Calculated properties

rev-vdW-DF2 gives O2 on the (111) surface of iridium precovered with 1.9 CH2CHCH2 species per nm² (simulation cell of 1.03 nm² in the surface plane) a minimum bond length from adsorbed-species oxygen to surface iridium of 1.98 angstrom and an oxygen–oxygen bond length in the adsorbate of 1.44 angstrom.